Computed values

Within r²SCAN, the (11-20) surface of NiFe in R-3m (3.8 Å film) (remark: doubtful: it includes the strain energy of another functional's geometry) is found to have a surface energy of 2.3 J/m².